Cr2MnGaN (space group Pmm2, no. 25) by DFT (r2SCAN) (remark: metallic, and in good metals electrons carry most of the heat) → B/G ratio 1.79, longitudinal elastic wave velocity (vl) 5.48 km s⁻¹, speed of sound (transverse waves) 3.10 km s⁻¹, mean acoustic wave velocity 3.45 km s⁻¹, θ_Debye 442 K, κph,min 1.2 W/m·K
Ba2MgAu (space group Amm2, no. 38) by DFT (r2SCAN) → ρλ along the worst axis 39.7 ×10⁻¹⁶ Ω m²
Ag6AuGa (space group P4/mmm, no. 123) by DFT (r2SCAN) → average Bader volume of Ag 16.9 Å3, average Bader volume of Au 19.9 Å3, average Bader volume of Ga 15.6 Å3
ReOF4 (space group C2/c) by r²SCAN+rVV10 → average QTAIM charge of Re 3.04 e, average QTAIM charge of O -0.62 e, average QTAIM charge of F -0.60 e
La2RhAuC (space group P4/mmm, no. 123) by DFT (r2SCAN) → density of states at the Fermi level with spin-orbit coupling 0.41 per eV per atom
Sc6SnP2S3 (space group C2/m, no. 12) by DFT (r2SCAN) → average Bader volume of Sc 11.0 Å3, average Bader volume of Sn 32.7 Å3, average Bader volume of P 27.6 Å3, average Bader volume of S 26.2 Å3
ReO3-type molybdenum trioxide (space group Pm-3m, no. 221) by hybrid DFT (HSE06) → calculated energy band gap 0.84 eV [experiment: MoO3 (Pnma): band gap = 2.9 eV (direct)]
YCuOS (space group Pmmn, no. 59) by DFT (r2SCAN) → ΔE(VB1–VB2) 0.23 eV
C9H14N4O3 (space group Pc, no. 7) by r²SCAN+rVV10 → electron effective mass for density of states calculations 5.1 m0, effective DOS Nc (T = 300 K) 2.9e+20 per cm³, energy separation between the two lowest conduction bands 0.00 eV, effective mass of holes 4.5 m0, DOS effective mass m*_DOS (holes) 8.3 m0, effective DOS Nv (T = 300 K) 6e+20 per cm³
Au2BiAs (space group R-3m, no. 166) by DFT (r2SCAN) → average QTAIM charge of Au -0.40 e, average QTAIM charge of Bi 0.72 e, average QTAIM charge of As 0.08 e
Y2MnGe4O12 (space group Cmme, no. 67) by r²SCAN+U → net magnetization 0.00 μB per atom
CuMo2SbO8 (space group C2/c) by hybrid DFT (HSE06) → calculated smallest valence-to-conduction band separation at the same k-point 1.59 eV, calculated Eg (with SOC) 1.51 eV, calculated minimum direct band gap with spin-orbit coupling 1.55 eV
C44H22F4N4 (space group P-1, no. 2) by r²SCAN+rVV10 → average QTAIM charge of C 0.14 e, average QTAIM charge of H 0.06 e, average QTAIM charge of N -1.22 e, average QTAIM charge of F -0.67 e
CoVO3 (space group P-1) by r²SCAN+U → stiffness matrix element C11 343 GPa, stiffness matrix element C12 160 GPa, stiffness matrix element C13 125 GPa, stiffness matrix element C22 276 GPa, stiffness matrix element C23 120 GPa, stiffness matrix element C33 270 GPa
Cs2NaErF6 double perovskite by DFT (r2SCAN) (remark: 4f levels left out) → band gap pressure coefficient 165 meV/GPa, calculated dE_g/d ln V -6.43 eV, calculated rate of change of the minimum vertical gap with the natural logarithm of volume -6.55 eV, bulk modulus of elasticity 38.8 GPa
CaNi2RhB (space group P4/mmm, no. 123) by DFT (r2SCAN) → nearest-neighbour Ni–B distance 1.99 Å, nearest-neighbour Rh–B distance 2.07 Å, nearest-neighbour Ca–Rh distance 2.81 Å
RbTcF8 (space group P4/nmm, no. 129) by DFT (r2SCAN) → nearest-neighbour Tc–F distance 1.89 Å, nearest-neighbour Rb–F distance 2.98 Å
sulfuric acid monohydrate (space group P21/c, no. 14) by r²SCAN+rVV10 → bulk modulus 23 GPa
Ba3FeSn2O9 (space group P-3m1, no. 164) by r²SCAN+U → atomic volume 13.6 Å³/atom
Ba2Bi2O2S3 (space group C2/m) by r²SCAN+rVV10 → atomic volume 24.4 Å³/atom
Co3Rh4 (space group I4/mmm) by DFT (r2SCAN) → calculated energy band gap 0.00 eV
spinel manganese gallate by r²SCAN+U → number of electrons in occupied 3d states per Mn atom 5.2, occupied Mn 3d band center relative to the valence band maximum -1.92 eV, number of electrons in occupied 4s states per Ga atom 0.5, occupied Ga 4s band center relative to the valence band maximum -6.44 eV, number of electrons in occupied 4p states per Ga atom 0.7, occupied Ga 4p band center relative to the valence band maximum -4.40 eV
Bi2Cu2HfO4Se2 (space group I4/mmm) by DFT (r2SCAN) → effective mass of holes in the a–b plane 0.85 m0, hole effective mass along the c axis 0.99 m0
W2CoRh (space group P4/mmm, no. 123) by DFT (r2SCAN) → largest spin magnetic moment in an atom-centered sphere 1.45 μB